DFT results

| compound | symmetry | system | theory | remark | result |
|---|---|---|---|---|---|
| ordered Hf0.5Zr0.5O2 | Pc, monoclinic | carbon substituting for oxygen, polar orthorhombic phase, Hf and Zr in alternate (001) planes, charge -1, spin 1/2, on the O site with 2 Hf and 2 Zr at a mean 2.19 Å, about C1 symmetry, nucleus: C with 2 Hf at 2.14 to 2.23 Å and 2 Zr at 2.19 to 2.21 Å, part of the defect and with the most spin | DD-PBE0 on HSE06 geometries | this charge is never the stable one | isotropic ¹³C hyperfine coupling constant 27.2 MHz; axial component b of the carbon-13 hyperfine tensor (A∥ = a + 2b) 57.8 MHz; net unpaired spin inside the atomic Voronoi polyhedron 0.662 electrons |
| free-standing HfO2 slab (parent phase: polar orthorhombic Pca21, orientation: (111), cation layers: 5) | - | polar along c, each face carrying 2 NH in place of 2 O per 45 Å² | one-shot HSE06 on r²SCAN+rVV10 orbitals and geometries | not checked against measurements | energy of the uncleaved crystal above the bulk monoclinic phase (space group P21/c) 71.9 meV per cation |
| N on O's site in amorphous In-Ga-Zn oxide (In:Ga:Zn = 1:1:4) | - | at an O site originally bonded to Ga at 1.85 Å, Ga at 1.85 Å, Zn at 1.92 Å | HISS | a learned potential made the glass; not checked against measurements, and a related check on crystals missed; one site in one model | transition level (−1/+1) below Ec 1.25 eV; transition level (−1/+1) above Ev 2.03 eV |
| substitutional Zn on the Ta site in amorphous Ta2N | - | site average | RPBE on r²SCAN geometries | not checked against measurements; a learned potential made the glass; only 1 site gave a value; sites were chosen for an easy hop of the host's atom | attractive interaction energy with a neighbouring Ta vacancy (negative if repulsive) 0.39 eV |
| quartz-type GeO2 | - | fluorine substituting for oxygen, chemical potentials referenced to the elemental phases | r²SCAN with HSE06 band edges | not checked against measurements | energy of defect formation with the Fermi level at the gap centre -0.56 eV; preferred defect charge q with the electron chemical potential at mid-gap 1 e |
| amorphous Si3N4 with 4.3 NH2 and 4.3 NH per nm² | - | reaction [C2H2N3]* + MoO2Cl2 → Cl* + [C2H2N3]MoO2Cl at a full inhibitor layer of 1,2,4-triazole (bound by triazole + NH2* → C2H2N3* + NH3; 3.4 per nm²), 1.16 nm² cell, gas at 10 Pa | transition-state theory on ωB97M-V//r²SCAN+rVV10 | not checked against measurements; an unconfirmed saddle; its edge-sharing tetrahedra may be unusually reactive; one patch of a glass that a learned potential made; the slab has a lower form; with estimated vibrations | base-10 logarithm of the unimolecular rate constant from the adsorbed state in s⁻¹ at 400 °C -0.3 |
| single oxygen vacancy co-decorated with H and F near the amorphous Al2O3/amorphous InGaZnO4 heterointerface | - | z = 0.4 Å into amorphous Al2O3, with z = 0 at interface 2 | HISS | one site in one model; shallow levels aren't counted | charge state stable throughout the band gap of amorphous InGaZnO4 2 e |
| InGaZnO4 with an amorphous structure | - | O atom (bonded to 2 In and 1 Zn; 2.89 Å from the defect) at an O vacancy holding one H (charge -1; as H on metal; the missing O was bonded to 3 In and 1 Ga; nearest metals In at 1.6 Å, In at 1.8 Å, In at 2.2 Å, Zn at 3.5 Å and Ga at 3.6 Å) | DFT (r2SCAN) | not checked against measurements; a learned potential made the glass; metals trap two of the electrons, and in HSE06 such forms are almost never as stable as charge +1; without the cell's charged background, about 0.2 eV higher per unit of positive charge; with the core hole its sign may differ | initial-state O 1s core-level binding energy shift relative to the O average in the defect-free film -0.50 eV; defect-induced initial-state shift in the O 1s binding energy of the same atom -0.18 eV |